Simulation summary

When a sheet of HfSn3Se8 (space group P-3m1) (1 layer) is calculated with PBE+D3(BJ), the ionization potential (IP) is 5.97 eV.